According to DFT (r2SCAN), tellurium replacing chlorine (Te_Cl) in Cs2MgMnCl6 [I4/mmm] (1/18 substitution) (remark: doubtful: the run may have ended in a false, metastable or unconverged electronic or spin state) has a length of lattice vector a of 7.234 Å, a unit-cell parameter c of 10.41 Å, a mean distance between the dopant and its 2 nearest neighbours of 2.824 Å and a relative change in volume per atom of 3.029 %.
At the hybrid DFT (HSE06) level, a neutral Ge vacancy (next to 2 Si and 2 Sn) in SnGe2Si7 [Imm2] (50-atom cell, from the pure elements) (remark: doubtful: it includes the strain energy of another functional's geometry) shows a defect formation enthalpy ΔH_f of 2.21 eV.
According to DFT (LDA), phosphorus replacing carbon (P_C) in RbCN4HO [P-1] (1/6 substitution) has a calculated largest gap near E_F of 2.062 eV and a calculated occupied-unoccupied gap of 0.672 eV.
According to DFT (r2SCAN), a neutral scandium antisite on the iridium site (Sc_Ir) in Sc4IrAl3 [Pmmm] (supercell of 32 atoms) has a density of states within about 0.4 eV of the Fermi energy of 0.559 states/eV per atom.
According to DFT (r2SCAN), chromium replacing copper (Cr_Cu) in CuAlTe2 (copper aluminum ditelluride) [I-42d] (1/8 substitution) has a length of lattice vector a of 6.075 Å, a unit-cell parameter c of 12.03 Å, a mean distance between the dopant and its 4 nearest neighbours of 2.719 Å and a relative change in volume per atom of 1.337 %.
According to hybrid DFT (HSE06), bromine replacing iodine (Br_I) (site 1 of 2) in NaIn2BiI6 [R3] (4.17% Br-doped) has a length of lattice vector a of 8.491 Å, a unit-cell parameter c of 21.48 Å, a mean distance between the dopant and its 4 nearest neighbours of 3.210 Å and a relative change in volume per atom of -0.788 %.
According to BEEF-vdW, the (11-20) surface of YAlCO [P63mc] (8.6 Å film) has an ionization energy of 3.70 eV.
According to hybrid DFT (HSE06), selenium replacing antimony (Se_Sb) (next to 4 Ga) in InGa4As2Sb3 [Cm] (1/9 substitution) (remark: doubtful) has a substitution energy E_sub of 0.19 eV.
At the r2SCAN+SOC level, germanium replacing gallium (Ge_Ga) (site 3 of 3) in ordered Ga0.75Al0.25As [P21] (1/12 substitution) (remark: doubtful: it includes the strain energy of another functional's geometry) shows a substitution energy E_sub of 1.21 eV.
According to DFT (LDA), ZrTiAg [I4mm] has a density of states within about 0.2 eV of the Fermi energy of 0.776 states/eV per atom and an average v_F of 3.162 10⁵ m/s.
According to SOGGA, the (0001) surface of Mo2Cr [P-3m1] (13.2 Å film) has a density of states within about 0.2 eV of the Fermi energy of 0.867 states/eV per atom.
At the DFT (r2SCAN) level, a neutral Pd vacancy (14-fold site) in Zr3Pd2Zn [P4mm] (24-atom cell) shows a density of states within about 0.4 eV of the Fermi energy of 0.774 states/eV per atom.